First-principles data

1. Ru(EtCp)2 adsorbed on Ru(0001): rev-vdW-DF2 shortest bond from adsorbate C to surface Ru 2.36 Å, shortest bond from adsorbate H to surface Ru 1.98 Å, longest C-C bond length within the adsorbate 1.53 Å, longest Ru-C bond length within the adsorbate 2.23 Å, C-H bond length within the adsorbate 1.14 Å